Simulation summary

| Compound | Symmetry | Case | Functional | Remark | Isotropic hyperfine constant a$_{iso}$ of ¹³⁹La [MHz] | Anisotropic ¹³⁹La hyperfine coupling constant b (A∥ = a + 2b) [MHz] |
|---|---|---|---|---|---|---|
| hexagonal La$_{2}$O$_{3}$ | P$\bar{3}$m1 | $\mathrm{Ge_{La}}$–$\mathrm{V_{La}}$ center, charge -1, spin 1/2, about C1 symmetry, nucleus: La with 7 O at 2.33 to 2.73 Å, 2.59 Å from the atom with the most spin | PBEsol on HSE06 geometries | this charge is never the stable one; the isotropic part lacks core polarization | -15.7 | 23.8 |